Compound  System  Method  Remark  log10 of the uptake rate ratio, Ru(0001) versus hydroxyl-terminated Si3N4, 150 °C  log10 of the uptake rate ratio, Ru(0001) versus hydroxyl-terminated Si3N4, 250 °C  log10 of the uptake rate ratio, Ru(0001) versus hydroxyl-terminated Si3N4, 350 °C
pristine Ru(0001) compared to β-Si3N4(0001) bearing OH (6.0 nm⁻²) and NH (6.0 nm⁻²)  initial uptake of bis(acetylacetonato)dicarbonylruthenium with no inhibitor, p_precursor = 10 Pa  transition-state theory on rev-vdW-DF2//r2SCAN+rVV10 (no better than guessing on published processes)  this method missed its lab check on sticking probabilities; first steps on ideal surfaces, not a film's selectivity; the slab has a lower form; this approach missed its lab check on selectivity; uptake on Ru(0001) may be too high; uptake on hydroxylated Si3N4 may be too low  12.4  11.3  10.5